We ran GGA-PBEsol on substitutional O in diamond (C) (neutral defect with 2 unpaired electrons) (remark: from a small supercell, whose images affect the defect strongly) and found that its radial distance R of the 2 nearest C atoms from O is 1.43 Å, its O–C bond-stretching force constant (2 nearest C neighbours) is 13.8 eV/Å², its O–C distance (3rd to 4th nearest C atoms) is 2.00 Å and its O–C bond-stretching force constant k (3rd–4th closest C atoms) is 5.8 eV/Å².